Simulation summary

gaseous AlH3(OH2)⁻, doublet, in loosely held pieces, anion of: aquatrihydridoaluminium
functional: ωB97X-D3(BJ)
remark: the ion is at best metastable
zero-point energy EZP: 1.133 eV
smallest harmonic wavenumber: 96 cm⁻¹
largest harmonic wavenumber: 3789 cm⁻¹

gaseous CF2I2⁻, doublet, anion of: difluorodiiodomethane
functional: ωB97X-D3(BJ)
zero-point energy EZP: 0.246 eV
smallest harmonic wavenumber: 55 cm⁻¹
largest harmonic wavenumber: 1076 cm⁻¹

gaseous ZnCl(Me-amd)⁻, doublet, anion of: chloro(N,N'-dimethylacetamidinato)zinc
functional: ωB97X-D3(BJ)
zero-point energy EZP: 3.562 eV

gaseous ZrF3(NMe2), name: (dimethylamido)trifluorozirconium
functional: ωB97X-D3(BJ)
zero-point energy EZP: 2.397 eV